HSE06 on r2SCAN geometries predicts that an ordered substitutional alloy with Mg occupying 1/16 of the Si sites in Si (Fd-3m) (cell formula Si$_{15}$Mg, SG F-43m, charge 0, shear plane (111), shear direction [11-2], other σ$_{ij}$ = 0) (remark: not checked against measurements; the functionals may not fail in the same way; earlier instabilities weren't tested) has an ideal shear strength (estimated at the r2SCAN peak strain) of 6.07 GPa.
DFT (r2SCAN) gives an ordered substitutional alloy with Y occupying 1/2 of the Al sites in AlN (P6$_{3}$mc) (wurtzite, charge-neutral AlYN$_{2}$ cell, space group P3m1, Y occupying entire (0001) planes, (10-10)[-12-10] shear with all other stress components relaxed) (remark: not checked against measurements; earlier instabilities weren't tested) a theoretical shear strength at the first true-stress peak of 5.44 GPa, an engineering shear strain γ$_{m}$ corresponding to the stress maximum of 15.7 % and a change in ideal shear strength relative to the pure host of -72.7 %.
HSE06 on r2SCAN geometries predicts that an ordered substitutional alloy with Mg occupying 1/16 of the Ge sites in Ge (Fd-3m) (cell formula Ge$_{15}$Mg, SG F-43m, charge 0, shear plane (111), shear direction [11-2], other σ$_{ij}$ = 0) (remark: not checked against measurements; a rough estimate, from a coarse k-mesh; earlier instabilities weren't tested) has an ideal shear strength (estimated at the r2SCAN peak strain) of 5.06 GPa.
DFT-PBEsol predicts that GaN (P63mc) (wurtzite structure, under a constant hydrostatic pressure of 8 GPa, in shear on (0001) along [1-100], other stresses relaxed, stress and strain counted from the hydrostatic state) (remark: not checked against measurements) has a theoretical shear strength at the first true-stress peak of 18.9 GPa and an engineering shear strain γ$_{m}$ corresponding to the stress maximum of 31.5 %.